Relaxed structures from a DFT study of interstitial Zn at the Al core of the 30° Shockley partial in AlAs (F-43m)

They can include metastable forms and reference structures, such as a clean host or a free molecule. Learned potentials proposed many of the starting structures, and made any amorphous part.

The defect in the perfect supercell (Al288As288Zn, charge -1), relaxed in r2SCAN:
577
Lattice="20.8685 -19.675 0 20.8685 19.675 0 0 0 16.0646" pbc="T T T"
As 20.869 -17.217 -0.001
Al 23.188 -16.396 -0.001
As 16.23 -13.939 -0.001
As 23.188 -13.937 -0.001
Al 18.549 -13.119 -0.001
Al 25.507 -13.116 -0.001
As 11.593 -10.657 0
As 18.548 -10.66 -0.001
Al 13.912 -9.838 0
Al 20.866 -9.84 -0.001
As 13.911 -7.379 -0.001
As 20.863 -7.381 0
Al 9.277 -6.558 0
Al 16.229 -6.56 -0.001
Al 23.18 -6.56 0
Al 30.139 -6.544 0.005
As 9.276 -4.099 -0.001
As 16.23 -4.101 -0.001
As 23.179 -4.1 0
As 37.105 -4.109 0
Al 4.639 -3.278 0
Al 11.594 -3.28 -0.001
Al 18.548 -3.282 -0.001
Al 25.495 -3.279 0.001
Al 32.445 -3.282 0.004
As 4.639 -0.819 0
As 11.594 -0.821 0
As 18.55 -0.824 0
As 25.503 -0.819 -0.001
As 39.419 -0.822 -0.001
Al 0.001 -0.001 -0.001
Al 6.957 0 0
Al 13.913 -0.003 0
Al 20.867 -0.002 -0.001
Al 27.819 0.008 0
As 6.957 2.459 0
As 13.913 2.456 0
As 20.869 2.457 0.001
As 27.822 2.466 0
Al 9.276 3.279 0
Al 16.233 3.272 0.002
Al 23.186 3.279 0
Al 30.141 3.285 0
Al 37.098 3.276 -0.002
As 9.277 5.738 0
As 16.235 5.73 0.006
As 23.188 5.738 0.002
As 30.142 5.743 0
Al 11.597 6.554 0.002
Al 18.551 6.555 0.005
Al 25.506 6.56 0
Al 32.461 6.559 -0.001
As 11.604 9.015 0
As 18.552 9.015 0.006
As 25.507 9.019 0.001
Al 20.871 9.837 0.005
Al 27.825 9.839 0
As 20.877 12.296 0.006
As 27.827 12.298 0
Al 23.194 13.117 0.002
As 23.19 15.576 0
Al 18.554 16.393 0.002
Al 13.944 9.773 0.053
Al 16.301 13.108 0.052
As 14.053 12.196 0.237
Al 19.709 -16.398 2.007
As 19.709 -13.939 2.007
As 26.667 -13.936 2.007
Al 15.071 -13.119 2.007
Al 22.028 -13.118 2.007
As 15.071 -10.659 2.007
As 22.028 -10.659 2.006
As 28.988 -10.656 2.006
Al 10.434 -9.837 2.008
Al 17.389 -9.84 2.007
Al 24.347 -9.839 2.006
As 10.434 -7.378 2.008
As 17.387 -7.381 2.007
As 24.345 -7.379 2.005
As 31.311 -7.376 2.002
Al 12.753 -6.56 2.007
Al 19.704 -6.561 2.007
Al 26.663 -6.558 2.003
As 5.799 -4.098 2.007
As 12.752 -4.1 2.007
As 19.705 -4.102 2.008
As 26.66 -4.099 2.004
As 33.621 -4.108 2.002
Al 8.117 -3.279 2.007
Al 15.071 -3.282 2.007
Al 22.023 -3.28 2.007
Al 28.977 -3.276 2.004
Al 35.941 -3.284 2.005
As 1.162 -0.819 2.008
As 8.117 -0.82 2.008
As 15.072 -0.823 2.007
As 22.025 -0.82 2.007
As 28.981 -0.817 2.004
As 35.94 -0.825 2.006
Al 3.48 0.001 2.008
Al 10.435 -0.002 2.008
Al 17.391 -0.005 2.008
Al 24.343 0.001 2.006
Al 31.301 0.001 2.003
Al 38.259 -0.003 2.007
As 3.48 2.46 2.007
As 10.435 2.457 2.008
As 17.392 2.453 2.01
As 24.345 2.46 2.008
As 31.301 2.46 2.005
As 38.258 2.457 2.007
Al 5.799 3.28 2.008
Al 12.754 3.272 2.01
Al 19.71 3.276 2.01
Al 26.663 3.283 2.008
Al 33.621 3.277 2.005
As 12.757 5.731 2.011
As 19.712 5.735 2.012
As 26.664 5.742 2.009
As 33.621 5.737 2.006
Al 15.086 6.523 2.031
Al 8.118 6.558 2.007
Al 22.03 6.557 2.011
Al 28.982 6.562 2.007
As 22.031 9.016 2.012
As 28.984 9.021 2.008
Al 10.439 9.838 2.005
Al 17.407 9.825 2.026
Al 24.349 9.838 2.01
As 24.353 12.297 2.01
Al 19.747 13.115 2.03
Al 26.67 13.118 2.008
As 19.717 15.574 2.01
Al 22.034 16.397 2.009
Al 33.631 -6.566 2.084
As 15.1 8.969 2.053
As 17.444 12.286 2.053
As 20.869 -17.217 4.015
Al 23.188 -16.396 4.015
As 16.231 -13.938 4.015
As 23.188 -13.937 4.015
Al 18.549 -13.119 4.015
Al 25.506 -13.117 4.015
As 11.593 -10.657 4.015
As 18.548 -10.659 4.015
As 25.507 -10.658 4.014
Al 13.911 -9.839 4.015
Al 20.867 -9.839 4.014
Al 27.825 -9.836 4.014
As 13.911 -7.38 4.015
As 20.864 -7.38 4.013
As 27.823 -7.377 4.011
Al 9.276 -6.558 4.016
Al 16.228 -6.56 4.015
Al 23.181 -6.559 4.011
Al 30.143 -6.556 4.005
As 9.275 -4.099 4.016
As 16.228 -4.102 4.016
As 23.183 -4.1 4.013
As 30.139 -4.097 4.009
As 37.102 -4.102 4.013
Al 4.642 -3.278 4.016
Al 11.594 -3.281 4.016
Al 18.546 -3.282 4.015
Al 25.501 -3.278 4.011
Al 32.459 -3.28 4.005
As 4.64 -0.819 4.016
As 11.594 -0.822 4.016
As 18.549 -0.824 4.017
As 25.502 -0.819 4.013
As 32.459 -0.82 4.01
As 39.419 -0.822 4.015
Al 0.001 -0.001 4.016
Al 6.958 0.001 4.016
Al 13.913 -0.006 4.016
Al 20.866 -0.001 4.016
Al 27.82 0.003 4.011
Al 34.779 -0.002 4.013
As 6.957 2.46 4.016
As 13.915 2.452 4.017
As 20.868 2.458 4.018
As 27.822 2.462 4.013
As 34.78 2.458 4.013
Al 9.276 3.278 4.016
Al 16.237 3.261 4.025
Al 23.185 3.28 4.016
Al 30.14 3.284 4.01
Al 37.099 3.277 4.015
As 9.277 5.738 4.016
As 16.244 5.714 4.035
As 23.188 5.738 4.019
As 30.142 5.742 4.013
Al 18.557 6.549 4.025
Al 11.597 6.556 4.016
Al 25.505 6.561 4.017
Al 32.461 6.559 4.014
As 11.598 9.016 4.014
As 18.564 9.007 4.032
As 25.507 9.02 4.018
Al 13.92 9.825 4.034
Al 20.879 9.833 4.026
Al 27.825 9.84 4.016
As 20.895 12.292 4.035
As 27.827 12.299 4.017
Al 16.245 13.113 4.035
Al 23.206 13.118 4.024
As 23.194 15.577 4.016
Al 18.553 16.394 4.016
As 13.928 12.285 4.069
Al 19.709 -16.398 6.023
As 19.708 -13.938 6.023
As 26.666 -13.937 6.023
Al 15.071 -13.118 6.022
Al 22.027 -13.119 6.023
As 15.071 -10.658 6.023
As 22.026 -10.66 6.022
As 28.985 -10.657 6.022
Al 10.434 -9.837 6.023
Al 17.389 -9.839 6.023
Al 24.344 -9.839 6.021
As 10.435 -7.378 6.024
As 17.387 -7.38 6.022
As 24.337 -7.38 6.017
As 31.304 -7.378 6.009
Al 12.753 -6.559 6.024
Al 19.705 -6.561 6.021
Al 26.653 -6.557 6.014
Al 33.623 -6.56 6.043
As 5.8 -4.098 6.025
As 12.752 -4.101 6.024
As 19.705 -4.102 6.022
As 26.661 -4.097 6.017
As 33.621 -4.101 6.008
Al 8.118 -3.279 6.025
Al 15.071 -3.282 6.024
Al 22.022 -3.28 6.02
Al 28.982 -3.278 6.019
Al 35.94 -3.281 6.019
As 1.162 -0.82 6.023
As 8.117 -0.82 6.024
As 15.072 -0.824 6.025
As 22.026 -0.821 6.023
As 28.98 -0.818 6.017
As 35.939 -0.821 6.022
Al 3.48 0 6.024
Al 10.435 -0.002 6.024
Al 17.392 -0.008 6.028
Al 24.344 0.001 6.021
Al 31.295 0.009 6.013
Al 38.259 -0.002 6.023
As 17.395 2.449 6.033
As 3.479 2.459 6.023
As 10.435 2.457 6.024
As 24.345 2.46 6.023
As 31.299 2.467 6.017
As 38.259 2.458 6.023
Al 5.798 3.279 6.024
Al 12.756 3.273 6.024
Al 19.712 3.274 6.029
Al 26.662 3.283 6.02
Al 33.62 3.281 6.021
As 12.757 5.731 6.022
As 19.714 5.733 6.034
As 26.664 5.742 6.023
As 33.621 5.74 6.022
Al 15.078 6.546 6.033
Al 8.117 6.558 6.024
Al 22.032 6.555 6.03
Al 28.983 6.562 6.021
As 15.082 9.004 6.038
As 22.035 9.014 6.034
As 28.984 9.021 6.024
Al 10.435 9.836 6.02
Al 17.398 9.832 6.034
Al 24.352 9.837 6.029
As 17.407 12.291 6.037
As 24.357 12.297 6.033
Al 19.722 13.115 6.032
Al 26.672 13.118 6.028
As 19.717 15.574 6.022
Al 22.034 16.396 6.023
As 20.869 -17.216 8.031
Al 23.187 -16.397 8.031
As 16.231 -13.936 8.031
As 23.186 -13.938 8.031
Al 18.549 -13.118 8.031
Al 25.504 -13.118 8.031
As 11.594 -10.656 8.031
As 18.548 -10.659 8.031
As 25.502 -10.659 8.029
Al 13.912 -9.838 8.032
Al 20.866 -9.84 8.03
Al 27.819 -9.838 8.028
As 13.912 -7.379 8.032
As 20.861 -7.381 8.029
As 27.803 -7.378 8.022
Al 9.278 -6.558 8.034
Al 16.23 -6.561 8.031
Al 23.177 -6.559 8.025
Al 30.118 -6.563 7.996
As 9.276 -4.099 8.033
As 16.23 -4.102 8.032
As 23.178 -4.1 8.027
As 30.14 -4.098 8.027
As 37.112 -4.102 8.021
Al 4.64 -3.279 8.033
Al 11.594 -3.28 8.032
Al 18.548 -3.283 8.033
Al 25.494 -3.279 8.021
Al 32.457 -3.254 7.995
As 4.638 -0.82 8.032
As 11.594 -0.821 8.032
As 18.551 -0.825 8.035
As 25.503 -0.819 8.027
As 32.454 -0.8 8.021
As 39.42 -0.82 8.031
Al 0.001 0 8.031
Al 6.957 -0.001 8.032
Al 13.913 -0.003 8.033
Al 20.868 -0.003 8.033
Al 27.819 0.01 8.021
Al 34.778 0.005 8.027
As 6.957 2.458 8.031
As 13.914 2.456 8.034
As 20.87 2.456 8.036
As 27.821 2.467 8.027
As 34.78 2.463 8.028
Al 9.275 3.277 8.032
Al 16.233 3.273 8.037
Al 23.188 3.278 8.034
Al 30.139 3.289 8.025
Al 37.099 3.28 8.03
As 9.276 5.736 8.032
As 16.235 5.732 8.042
As 23.19 5.737 8.037
As 30.142 5.746 8.029
Al 11.597 6.549 8.029
Al 18.552 6.555 8.04
Al 25.507 6.559 8.034
Al 32.462 6.56 8.03
As 11.601 9.006 8.021
As 18.553 9.015 8.044
As 25.509 9.018 8.036
Al 13.917 9.827 8.038
Al 20.872 9.836 8.039
Al 27.826 9.839 8.034
As 13.929 12.285 8.028
As 20.875 12.295 8.042
As 27.829 12.297 8.035
Al 16.242 13.115 8.037
Al 23.192 13.117 8.037
As 23.19 15.576 8.033
Al 18.559 16.395 8.029
Al 19.711 -16.395 10.039
As 19.709 -13.936 10.039
As 26.661 -13.942 10.039
Al 15.072 -13.116 10.039
Al 22.028 -13.118 10.039
As 15.072 -10.657 10.04
As 22.025 -10.66 10.039
As 28.97 -10.669 10.037
Al 10.436 -9.837 10.04
Al 17.39 -9.839 10.039
Al 24.343 -9.841 10.038
As 10.436 -7.378 10.041
As 17.389 -7.38 10.04
As 24.33 -7.381 10.033
As 31.269 -7.41 9.987
Al 12.754 -6.559 10.04
Al 19.707 -6.561 10.039
Al 26.643 -6.559 10.027
Al 33.603 -6.547 9.997
As 5.798 -4.099 10.041
As 12.753 -4.1 10.04
As 19.707 -4.103 10.04
As 26.647 -4.101 10.028
As 33.638 -4.058 9.988
Al 8.117 -3.28 10.04
Al 15.072 -3.281 10.04
Al 22.025 -3.281 10.038
Al 28.952 -3.258 10.017
Al 35.954 -3.257 10.012
As 1.16 -0.821 10.04
As 8.116 -0.82 10.04
As 15.072 -0.822 10.041
As 22.028 -0.822 10.04
As 28.979 -0.803 10.027
As 35.945 -0.804 10.036
Al 3.478 -0.002 10.04
Al 10.435 -0.001 10.04
Al 17.391 -0.004 10.042
Al 24.346 -0.001 10.038
Al 31.295 0.022 10.025
Al 38.264 0.006 10.039
As 3.477 2.457 10.04
As 10.435 2.458 10.04
As 17.392 2.455 10.045
As 24.347 2.458 10.041
As 31.299 2.476 10.033
As 38.261 2.464 10.039
Al 5.796 3.275 10.04
Al 12.754 3.275 10.041
Al 19.711 3.276 10.044
Al 26.665 3.282 10.038
Al 33.622 3.282 10.037
As 12.754 5.735 10.041
As 19.712 5.736 10.047
As 26.666 5.74 10.041
As 33.622 5.741 10.039
Al 8.11 6.549 10.039
Al 15.073 6.554 10.048
Al 22.03 6.557 10.044
Al 28.984 6.56 10.04
As 22.03 9.016 10.047
As 28.985 9.019 10.041
Al 10.418 9.816 10.012
Al 24.349 9.837 10.044
As 24.351 12.297 10.045
Al 19.713 13.116 10.047
Al 26.668 13.117 10.042
As 19.712 15.575 10.04
Al 22.031 16.395 10.041
As 15.072 9.016 10.051
Al 17.392 9.836 10.051
As 17.392 12.296 10.051
As 20.868 -17.217 12.047
Al 23.187 -16.398 12.048
As 16.232 -13.934 12.047
As 23.185 -13.94 12.048
Al 18.55 -13.117 12.047
Al 25.503 -13.122 12.047
As 11.594 -10.657 12.048
As 18.549 -10.658 12.048
As 25.499 -10.664 12.047
Al 13.912 -9.838 12.048
Al 20.867 -9.839 12.048
Al 27.815 -9.846 12.046
As 13.912 -7.379 12.048
As 20.864 -7.381 12.048
As 27.782 -7.389 12.04
Al 9.276 -6.558 12.048
Al 16.23 -6.56 12.048
Al 23.181 -6.56 12.047
Al 30.09 -6.552 12.002
As 9.276 -4.099 12.048
As 16.23 -4.101 12.048
As 23.182 -4.101 12.046
As 30.09 -4.062 12.035
As 37.098 -4.091 12.031
Al 4.639 -3.279 12.049
Al 11.594 -3.28 12.048
Al 18.548 -3.282 12.048
Al 25.499 -3.279 12.043
Al 32.437 -3.232 12.004
As 4.638 -0.82 12.048
As 11.594 -0.821 12.048
As 18.55 -0.824 12.049
As 25.505 -0.82 12.046
As 32.457 -0.777 12.037
As 39.419 -0.82 12.047
Al 0.001 -0.001 12.048
Al 6.957 -0.001 12.048
Al 13.913 -0.003 12.049
Al 20.868 -0.002 12.048
Al 27.821 0.005 12.043
Al 34.785 0.011 12.044
As 6.956 2.458 12.048
As 13.914 2.457 12.049
As 27.823 2.464 12.046
As 34.783 2.467 12.046
Al 9.275 3.276 12.048
Al 23.187 3.278 12.049
Al 30.141 3.284 12.046
Al 37.102 3.283 12.048
As 9.274 5.736 12.048
As 30.143 5.742 12.048
Al 11.593 6.553 12.048
Al 25.506 6.559 12.049
Al 32.462 6.56 12.048
As 11.585 9.015 12.032
Al 27.826 9.839 12.049
As 27.827 12.298 12.049
As 23.189 15.576 12.049
Al 18.553 16.397 12.046
As 20.87 2.457 12.05
Al 16.232 3.276 12.052
As 16.233 5.735 12.055
As 23.189 5.737 12.051
Al 18.551 6.556 12.054
As 18.551 9.016 12.057
As 25.508 9.018 12.051
Al 13.903 9.821 12.059
Al 20.87 9.837 12.054
As 13.927 12.286 12.067
As 20.872 12.296 12.054
Al 16.242 13.129 12.059
Al 23.19 13.117 12.051
Al 32.668 -5.886 12.425
Al 28.952 -3.257 14.05
Al 35.957 -3.284 14.048
Al 10.444 9.82 14.049
Al 19.709 -16.398 14.056
As 19.708 -13.939 14.056
As 26.666 -13.937 14.056
Al 15.072 -13.117 14.056
Al 22.027 -13.119 14.056
As 15.071 -10.658 14.056
As 22.026 -10.66 14.056
As 28.987 -10.656 14.053
Al 10.435 -9.838 14.056
Al 17.39 -9.839 14.056
Al 24.344 -9.84 14.056
As 10.435 -7.378 14.056
As 17.389 -7.38 14.056
As 24.337 -7.381 14.057
As 31.302 -7.389 14.068
Al 12.754 -6.559 14.056
Al 19.707 -6.561 14.056
Al 26.652 -6.56 14.058
As 5.799 -4.098 14.056
As 12.753 -4.1 14.056
As 19.707 -4.102 14.056
As 26.647 -4.101 14.056
As 33.63 -4.096 14.068
Al 8.117 -3.279 14.056
Al 15.072 -3.281 14.056
Al 22.024 -3.281 14.055
As 1.161 -0.82 14.056
As 8.116 -0.82 14.056
As 15.072 -0.822 14.056
As 22.028 -0.822 14.056
As 28.979 -0.804 14.056
As 35.938 -0.824 14.053
Al 3.479 0 14.056
Al 10.435 -0.001 14.056
Al 17.391 -0.004 14.057
Al 24.346 -0.001 14.055
Al 31.298 0.011 14.056
Al 38.259 -0.002 14.055
As 3.479 2.459 14.056
As 10.435 2.458 14.057
As 17.392 2.455 14.058
As 24.346 2.459 14.056
As 31.3 2.468 14.056
As 38.259 2.457 14.055
Al 5.798 3.278 14.056
Al 12.754 3.277 14.057
Al 19.71 3.277 14.058
Al 26.664 3.281 14.055
Al 33.622 3.281 14.056
As 12.754 5.736 14.056
As 19.711 5.736 14.061
As 26.665 5.74 14.057
As 33.622 5.74 14.056
Al 8.117 6.558 14.056
Al 15.074 6.552 14.063
Al 22.029 6.557 14.059
Al 28.984 6.561 14.056
As 15.071 9.013 14.069
As 22.03 9.017 14.061
As 28.984 9.019 14.057
Al 17.391 9.836 14.064
Al 24.349 9.838 14.059
As 17.394 12.298 14.069
As 24.351 12.297 14.058
Al 19.715 13.116 14.063
Al 26.668 13.117 14.057
As 19.71 15.575 14.056
Al 22.03 16.395 14.057
Zn 33.837 -6.71 14.41
As 25.508 -10.657 16.062
Al 27.828 -9.837 16.063
As 27.826 -7.377 16.059
As 30.128 -4.089 16.05
As 32.46 -0.822 16.058
Al 34.78 -0.005 16.063
As 34.78 2.455 16.062
